{"compound": "Pd4Cu3Ge", "space_group": "I4/mmm", "method": "DFT (r2SCAN)", "formation energy [eV/atom]": -0.27}
{"compound": "intermetallic Ce2Ni2Zn", "space_group": "No. 71", "method": "DFT (r2SCAN)", "formation energy [eV/atom]": -0.32}
{"compound": "In6ReO12 (indium rhenium oxide)", "space_group": "No. 148", "method": "DFT (r2SCAN)", "formation energy [eV/atom]": -1.79}
{"compound": "HfGe7F32", "space_group": "No. 217", "system": "non-spin-polarized", "method": "optB86b-vdW", "formation energy [eV/atom]": -2.56}
{"compound": "Al15Sn8WO32 (aluminum tin tungsten oxide)", "space_group": "No. 1", "method": "DFT (r2SCAN)", "formation energy [eV/atom]": -2.56}
{"compound": "Sr2Pt3CuSi4 (strontium platinum copper silicide)", "space_group": "No. 115", "method": "DFT (r2SCAN)", "formation energy [eV/atom]": -0.83}
{"compound": "TiSnO3 (titanium tin oxide)", "space_group": "No. 87", "method": "hybrid DFT (HSE06)", "formation energy [eV/atom]": -2.37}
{"compound": "Sc5NS4", "space_group": "No. 71", "method": "r2SCAN+rVV10", "formation energy [eV/atom]": -2.09}
{"compound": "intermetallic Y7MoNi8Bi8", "space_group": "No. 216", "method": "HSEsol", "formation energy [eV/atom]": -0.70}
{"compound": "RbErZnSe3", "space_group": "Cmcm", "method": "r2SCAN+rVV10", "formation energy [eV/atom]": -1.64}
{"compound": "ordered Cd0.6Zn0.4Te0.2Se0.8", "space_group": "No. 8", "method": "r2SCAN+rVV10", "formation energy [eV/atom]": -0.70}
{"compound": "intermetallic Fe3Ga4", "space_group": "No. 12", "method": "DFT (r2SCAN)", "formation energy [eV/atom]": -0.11}
{"compound": "GeNbTe6", "space_group": "No. 12", "method": "r2SCAN+D4", "formation energy [eV/atom]": -0.23}
{"compound": "KGdC2O6", "space_group": "No. 15", "method": "DFT (r2SCAN)", "formation energy [eV/atom]": -2.29}
{"compound": "TiV2C3 (titanium vanadium carbide)", "space_group": "No. 12", "method": "DFT (r2SCAN)", "formation energy [eV/atom]": -0.69}
{"compound": "hcp magnesium metal", "space_group": "No. 194", "method": "DFT (r2SCAN)", "formation energy [eV/atom]": 0.00}